Computed values

C8H4N4O2Pb(111) surface (C2221), top layer H, then N, from the bulk band edges by hybrid DFT (HSE06) -> ionization energy 7.23 eV
B6BrCs3H12Se4(11-20) surface (P63mc), top layer Cs, then 2 H and B2H2Se, from the bulk band edges by hybrid DFT (HSE06) -> ionization energy 5.44 eV
orthorhombic GeS2 (Fdd2), (111) surface, ending in S over Ge and S, from the bulk band edges by r²SCAN+rVV10 -> ionization energy 6.74 eV
half-Heusler YNiBi (F-43m), (111) surface, ending in Y over Ni, from the bulk band edges by DFT (r2SCAN) -> ionization energy 3.03 eV
1:2 ordered perovskite barium magnesium tantalum oxide(01-12) surface, top layer a half layer of O, then BaTaO, from the bulk band edges by hybrid DFT (HSE06) -> ionization energy 6.47 eV
Ba3Se8V2(0001) surface (R-3m), top layer Ba, then 3 Se, from the bulk band edges by hybrid DFT (HSE06) -> ionization energy 4.18 eV
CuInSSe(110) surface (Cc), top layer Cu, then S, from the bulk band edges by hybrid DFT (HSE06) -> ionization energy 5.90 eV
Ge7Si25(-212) surface (P1), top layer Ge2Si14, then Ge5Si11, from the bulk band edges by DFT (r2SCAN) -> ionization energy 5.03 eV
PbFCl-type lanthanum sulfofluoride(100) surface, top layer LaSF, then LaSF, from the bulk band edges by DFT (r2SCAN) -> ionization energy 5.68 eV
ordered Mg0.2Cd0.8Se(01-120) surface (R3m), top layer MgCd4Se5, then MgCd4Se5, from the bulk band edges by hybrid DFT (HSE06) -> ionization energy 6.28 eV
SrCa4Se5 (C2/m), (101) surface, ending in SrCa4Se5 over SrCa4Se5, from the bulk band edges by r²SCAN+rVV10 -> ionization energy 4.90 eV
ordered CdTe0.2S0.8(01-120) surface (R3m), top layer Cd5TeS4, then Cd5TeS4, from the bulk band edges by hybrid DFT (HSE06) -> ionization energy 5.21 eV
SiTe2 (I-42d), (110) surface, ending in SiTe2 over SiTe2, from the bulk band edges by r²SCAN+rVV10 -> ionization energy 5.66 eV
Sr4Hf3SnO12 (P-1), (001) surface, ending in Sr2O2 over 2 O and 2 Hf, from the bulk band edges by DFT (r2SCAN) -> ionization energy 4.37 eV
MgTi14O25 (C2/c), (001) surface, ending in MgTi4O5 over 5 O, from the bulk band edges by r²SCAN+U -> ionization energy 2.57 eV
Se4V(11-1) surface (C2/c), top layer 2 Se, then Se, from the bulk band edges by r²SCAN+rVV10 -> ionization energy 5.05 eV